DFT results

r2SCAN meta-GGA run on Ta5Sc [P-62m, No. 189] finished: density = 13.72 g/cm³, mean distance to the nearest neighbour = 2.933 Å, lattice constant a = 5.189 Å, lattice constant c = 4.929 Å, mean distance from the Ta site to its 12 nearest neighbours = 2.998 Å
r2SCAN meta-GGA run on SrFePtP2 [I-4m2] finished: density = 7.442 g/cm³, mean distance to the nearest neighbour = 2.499 Å, lattice constant a = 3.848 Å, lattice constant c = 12.07 Å, mean distance from the Pt site to its 4 nearest neighbours = 2.318 Å
r2SCAN meta-GGA run on Ti5Rh [P4/mmm] finished: density = 5.801 g/cm³, mean distance to the nearest neighbour = 2.749 Å, lattice constant a = 3.033 Å, lattice constant c = 10.65 Å, mean distance from the Rh site to its 12 nearest neighbours = 2.790 Å
r2SCAN meta-GGA run on BiTeF [P6_3mc, No. 186] finished: density = 7.054 g/cm³, mean distance to the nearest neighbour = 2.699 Å, lattice constant a = 4.173 Å, lattice constant c = 11.10 Å, mean distance from the Te site to its 10 nearest neighbours = 3.482 Å